First-principles data

r²SCAN run on KSr2Si3O8(OH) [P-1] finished: ΔEf = -2.9 eV atom⁻¹
HSE06 run on ZnMg8N6 [C222, no. 21] finished: ΔEf = -0.5 eV atom⁻¹
HSE06 run on TiBa4P4 [P-43n, no. 218] finished: ΔEf = -1.2 eV atom⁻¹
r²SCAN run on Ga8IrSc2 [P4/mmm, no. 123] finished: ΔEf = -0.5 eV atom⁻¹
r²SCAN run on InBa2O3Cl [P4/nmm, no. 129] finished: ΔEf = -2.6 eV atom⁻¹
r²SCAN run on Au4Mn [I4/m, no. 87] finished: ΔEf = -0.2 eV atom⁻¹
r²SCAN run on NbZn15O16 [Cm, no. 8] finished: ΔEf = -1.6 eV atom⁻¹
r2SCAN+rVV10 run on SnCu2 [P4/nmm, no. 129] finished: ΔEf = 0.0 eV atom⁻¹
r²SCAN run on Ti6As2O [C2/m, no. 12] finished: ΔEf = -1.2 eV atom⁻¹
r²SCAN run on strontium orthoborate [R-3c, no. 167] finished: ΔEf = -3.1 eV atom⁻¹
r²SCAN run on K3TbP2O8 [P-3m1, no. 164] finished: ΔEf = -2.8 eV atom⁻¹
r2SCAN0 run on Ba16O15Te [Im-3m] finished: ΔEf = -2.6 eV atom⁻¹
r2SCAN+U run on inverse spinel magnesium ferrite [P4122, no. 91] finished: ΔEf = -2.1 eV atom⁻¹; vs experiment: MgFe2O4 (magnesioferrite, cubic, Fd-3m): formation enthalpy -1430 kJ/mol (298 K)
r²SCAN run on perovskite samarium nickelate [Pnma, no. 62] finished: ΔEf = -2.5 eV atom⁻¹
r²SCAN run on Sn2Ni2ZrSc [R3m, no. 160] finished: ΔEf = -0.7 eV atom⁻¹
r2SCAN+rVV10 run on rhodium diantimonide [P21/c, no. 14] finished: ΔEf = -0.5 eV atom⁻¹
r2SCAN+rVV10 run on YZr2N3 [P-3m1] finished: ΔEf = -2.0 eV atom⁻¹
r²SCAN run on ZnRuTm [Imma, no. 74] finished: ΔEf = -0.5 eV atom⁻¹
r²SCAN run on AlAu5Ag [P4/mmm, no. 123] finished: ΔEf = -0.2 eV atom⁻¹
r2SCAN+rVV10 run on Ag7Sn [Fm-3m] finished: ΔEf = 0.0 eV atom⁻¹
HSE06+D3 run on SnZnAg2Se3S [Cm, no. 8] finished: ΔEf = -0.4 eV atom⁻¹
r²SCAN run on Y4N2Se2S [C2/m, no. 12] finished: ΔEf = -2.2 eV atom⁻¹
r2SCAN+rVV10 run on Pd7B3 [P63mc, no. 186] finished: ΔEf = -0.3 eV atom⁻¹
r²SCAN run on Gd2BaSe6 [Immm, no. 71] finished: ΔEf = -1.7 eV atom⁻¹